DFT results

We ran HISS on interstitial C near the interface of nitrided SiO2 on 4H-SiC(11-20) (0.1 Å into the amorphous SiO2 from interface 2, bonded to 1 H + 1 N + 1 Si at charge +2, bonded to 1 O + 2 Si at charge -2) (remark: one site in one model; one charge is only metastable; includes a wider rearrangement of the stack; its rebonding leaves an atom further out short of a bond; the defect moves or rebonds away from this site; the same calculation in HSE06 missed its lab check) and found that its transition level above valence band of 4H-SiC (0/-1) is 4.34 eV.